When Mo substituting for Si at the (112)[1-10] symmetric tilt grain boundary in C11b MoSi2 (one antisite atom per 0.82 nm²) is calculated with r2SCAN (remark: not checked against measurements), the Rice-Wang embrittlement energy per antisite atom, negative if embrittling, antisite atom at the most stable site of either fracture surface is 0.17 eV, the ΔW_sep/A, antisite atom at its most stable site on either fracture surface is 0.03 J/m^2 and the E_seg^FS, antisite from bulk MoSi₂ to its most stable site on either fracture surface (negative = binding) is -2.46 eV.

We ran RPBE on Al on the Ru site at the coincidence interface between RuAl(110) and Ti-terminated TiN(111) (one antisite atom per 1.64 nm², matched at 13:21 surface cells, rotated by 11.3°, TiN strained by 1.7% and -1.2%) (remark: the same calculation in r2SCAN missed its lab check; an idealized interface, with no sites tried inside the TiN; the conductor would break within itself first) and found that its antisite-induced change in W_sep per atom, Rice–Wang thermodynamic model, antisite on the RuAl fracture surface (negative if embrittling) is -0.87 eV.

We ran r2SCAN on Cu substituting for Al at the coincidence interface of Al-terminated θ-CuAl2(001) with Ti(0001) (one antisite atom per 1.08 nm², matched at 3:15 surface cells, rotated by 15°, Ti strained by 0.1% and -3.6%) (remark: this method missed its lab check; an idealized interface, with no sites tried inside the Ti; the partner has distorted; may not be fully relaxed; the host has moments that may be an artifact; the interface was relaxed in a higher electronic state; the conductor would break within itself first) and found that its antisite-induced change in W_sep per atom, Rice–Wang thermodynamic model, antisite on the CuAl₂ fracture surface (negative if embrittling) is 0.19 eV and its ΔW_sep per area (antisite on the CuAl₂ fracture surface) is 0.03 J/m^2.

When substitutional Si on Co sites at the CoSi(001)/TiN(111) interface (B20 CoSi, Ti-terminated TiN) (one antisite atom per 1.15 nm², matched at 6:15 surface cells, rotated by 0°, TiN strained by 1.5% and -2.4%) is calculated with PBEsol (remark: the same calculation in r2SCAN missed its lab check; an idealized interface, with no sites tried inside the TiN; the interface was relaxed in a higher electronic state; the conductor would break within itself first), the antisite-induced change in W_sep per atom, Rice–Wang thermodynamic model, antisite on the TiN fracture surface (negative if embrittling) is -0.44 eV.

When Si substituting for Mo at the coincidence interface of tetragonal MoSi2(110) with β-Si3N4(0001) (one antisite atom per 0.53 nm², matched at 3:1 surface cells, rotated by 29.9°, Si3N4 strained by 3.1% and 2.8%) is calculated with r2SCAN (remark: this method missed its lab check; an idealized interface, with no sites tried inside the Si3N4; the two sides sheared, so it depends on the coverage; the fracture surfaces are metastable; includes a transfer of charge that parted faces wouldn't have), the antisite-induced change in W_sep per atom, Rice–Wang thermodynamic model, antisite on the Si₃N₄ fracture surface (negative if embrittling) is 0.46 eV and the ΔW_sep per area (antisite on the Si₃N₄ fracture surface) is 0.14 J/m^2.

When Si substituting for Ni at the metastable form of the coincidence interface of Si-terminated NiSi2(111) with N-terminated TiN(111) (one antisite atom per 0.88 nm², matched at 7:12 surface cells, rotated by 10.9°, TiN strained by -2.8% and -2.8%) is calculated with RPBE (remark: the same calculation in r2SCAN missed its lab check; an idealized interface, with no sites tried inside the TiN; the clean interface may be only metastable; the conductor would break within itself first; the fracture surfaces are metastable), the antisite-induced change in W_sep per atom, Rice–Wang thermodynamic model, antisite on the NiSi₂ fracture surface (negative if embrittling) is -0.60 eV.

We ran PBEsol on Ti replacing Si at the coherent interface between C54-TiSi₂(001) and O-terminated α-quartz SiO₂(0001) (one antisite atom per 0.59 nm², matched at 1:1 surface cells, rotated by 0.1°, SiO2 strained by -2.9% and -3.4%, with a the shortest axis and c the longest) (remark: the same calculation in r2SCAN missed its lab check; an idealized interface, with no sites tried inside the SiO2; the conductor would break within itself first; the fracture surfaces are metastable; the bare oxygen-rich face may have a lower form) and found that its antisite-induced change in W_sep per atom, Rice–Wang thermodynamic model, antisite on the TiSi₂ fracture surface (negative if embrittling) is 1.19 eV.

We ran r2SCAN on W substituting for Si at the coincidence interface of tetragonal WSi2(110) with N-terminated TiN(111) (one antisite atom per 0.71 nm², matched at 4:9 surface cells, rotated by 0.2°, TiN strained by 1.2% and 0.4%) (remark: this method missed its lab check; an idealized interface, with no sites tried inside the TiN) and found that its antisite-induced change in W_sep per atom, Rice–Wang thermodynamic model, antisite on the WSi₂ fracture surface (negative if embrittling) is -0.91 eV and its ΔW_sep per area (antisite on the WSi₂ fracture surface) is -0.21 J/m^2.

We ran PBEsol on Ni substituting for Al at the coincidence interface of NiAl(110) with bcc Ta(110) (one antisite atom per 0.70 nm², matched at 2:3 surface cells, rotated by 0°, Ta strained by 0.1% and 0.1%) (remark: the same calculation in r2SCAN missed its lab check; an idealized interface, with no sites tried inside the Ta; the conductor would break within itself first) and found that its antisite-induced change in W_sep per atom, Rice–Wang thermodynamic model, antisite on the NiAl fracture surface (negative if embrittling) is 0.36 eV.

We ran RPBE on Si substituting for Co at the Σ3 (112)[1-10] symmetric tilt grain boundary in fluorite CoSi2 (one antisite atom per 1.04 nm²) (remark: not checked against measurements; the fracture surfaces are metastable) and found that its Rice-Wang embrittlement energy per antisite atom, negative if embrittling, antisite atom at the most stable site of either fracture surface is -1.30 eV.

We ran PBEsol on Si substituting for Mo at the coincidence interface of tetragonal MoSi2(110) with Ru(0001) (one antisite atom per 1.24 nm², matched at 7:19 surface cells, rotated by 4.2°, Ru strained by 1.6% and 1.3%) (remark: the same calculation in r2SCAN missed its lab check; an idealized interface, with no sites tried inside the Ru; a lower structure may exist; a lower, rearranged form isn't counted; the conductor would break within itself first) and found that its antisite-induced change in W_sep per atom, Rice–Wang thermodynamic model, antisite on the MoSi₂ fracture surface (negative if embrittling) is -0.89 eV.

We ran r2SCAN on Si substituting for Co at the coincidence interface of B20 CoSi(001) with Ti(0001) (one antisite atom per 1.15 nm², matched at 6:15 surface cells, rotated by 0°, Ti strained by 3.4% and -0.5%) (remark: this method missed its lab check; an idealized interface, with no sites tried inside the Ti; the partner has distorted; a lower, rearranged form isn't counted; may not be fully relaxed; the host has moments that may be an artifact; the interface was relaxed in a higher electronic state; the conductor would break within itself first) and found that its antisite-induced change in W_sep per atom, Rice–Wang thermodynamic model, antisite on the CoSi fracture surface (negative if embrittling) is -0.31 eV and its ΔW_sep per area (antisite on the CoSi fracture surface) is -0.04 J/m^2.

When Al in place of Ni at the NiAl(110) / 3C-SiC(111) (Si-terminated) coincidence interface (one antisite atom per 1.16 nm², matched at 10:14 surface cells, rotated by 10.9°, SiC strained by 1.4% and -0.6%) is calculated with r2SCAN (remark: this method missed its lab check; an idealized interface, with no sites tried inside the SiC; a lower, rearranged form isn't counted; a lower, rearranged form on a fracture surface isn't counted), the antisite-induced change in W_sep per atom, Rice–Wang thermodynamic model, antisite on the NiAl fracture surface (negative if embrittling) is -0.55 eV and the ΔW_sep per area (antisite on the NiAl fracture surface) is -0.08 J/m^2.

When scandium substituting for aluminum at the Σ3 (112)[1-10] symmetric tilt grain boundary in L1_2 Al₃Sc (one antisite atom per 1.64 nm²) is calculated with PBEsol (remark: not checked against measurements; the cut leaves faces that lie above the crystal's plain ones), the Rice-Wang embrittlement energy per antisite atom, negative if embrittling, antisite atom at the most stable site of either fracture surface is -0.06 eV.

We ran PBEsol on Ti substituting for Si at the metastable form of the coincidence interface of C54 TiSi2(001) with N-terminated wurtzite AlN(000-1) (one antisite atom per 0.79 nm², matched at 4:9 surface cells, rotated by 0.1°, AlN strained by 2.5% and 1.9%, with a the shortest axis and c the longest) (remark: the same calculation in r2SCAN missed its lab check; an idealized interface, with no sites tried inside the AlN; the clean interface may be only metastable; the fracture surfaces are metastable; the conductor would break within itself first; includes a transfer of charge that parted faces wouldn't have) and found that its antisite-induced change in W_sep per atom, Rice–Wang thermodynamic model, antisite on the AlN fracture surface (negative if embrittling) is -4.18 eV.

When rhodium atom replacing aluminum at the Σ3 [1-10](111) symmetric tilt grain boundary in RhAl of CsCl type (one antisite atom per 0.61 nm²) is calculated with PBEsol (remark: not checked against measurements; the fracture surfaces are metastable), the Rice-Wang embrittlement energy per antisite atom, negative if embrittling, antisite atom at the most stable site of either fracture surface is -0.55 eV.